Calculated properties

Within r²SCAN, AuCdSb (F$\bar{4}$3m, No. 216) is found to have a density of states at the Fermi level of 0.24 per eV per atom.
Within r²SCAN, CuTaS$_{2}$ (P6$_{3}$mc, No. 186) is found to have a density of states at the Fermi level of 0.022 per eV per atom.
Hf3In (Pm-3m) was studied in r²SCAN, where its density of states at the Fermi level equals 0.74 per eV per atom.
TaNiRuZn (F$\bar{4}$3m, No. 216) was studied in r²SCAN, where its density of states at the Fermi level equals 0.67 per eV per atom.